DFT results

Compound, Space group, System, Theory, Electron mobility (μe) in the PD [cm²/Vs], Mobility μp of holes in the photodiode material [cm²/Vs]
orthorhombic Ca2Si, Pnma, "wavelength: 850, thickness: 1500, diameter: 30, bias: 3, gap: G0W0, bands: hse06", AMSET (on HSE06's bands), 202.2, 76.8
perovskite SrCeO3, -, -, AMSET (on r²SCAN's bands), 0.3, 4.4
PtGeSe, Pca21, -, AMSET (on r²SCAN's bands), 902.7, 340.3
RbNaSnTe5, I4/mcm, -, AMSET (on HSE06's bands), 165.7, 47.2
irarsite (IrAsS), P213, -, AMSET (on r²SCAN's bands), 211.0, 187.2
GeTe2, I-42d, -, AMSET (on HSE06's bands), 76.5, 70.5
PtTeCl2, P-1, -, AMSET (on HSE06's bands), 22.1, 4.4
orthorhombic Sb2Se3, -, -, AMSET (on r²SCAN's bands), 46.9, 12.0
forsterite (Mg2SiO4), Pnma, -, AMSET (on r²SCAN's bands), 122.4, 8.6
InGeSe, R-3m, -, AMSET (on HSE06's bands), 2138.6, 317.1
2H-WSe2, -, -, AMSET (on HSE06's bands), 2325.9, 1170.3
BiSeCl, Pnma, -, AMSET (on r²SCAN's bands), 21.6, 4.0